{"compound": "wurtzite GaN", "space_group": "P63mc", "system": "Au substituting for Ga, 1 in 18", "method": "HSE06 hybrid DFT", "calculated largest E_g near the Fermi energy [eV]": 1.178, "calculated energy of the lowest unoccupied state relative to the highest occupied state [eV]": 0.000, "net magnetic moment of the simulation cell (spin only) [μB]": 2, "largest local magnetic moment (spin contribution) [μB]": 0.544, "measured": "undoped GaN (P63mc): band gap 3.39 eV (bulk)"}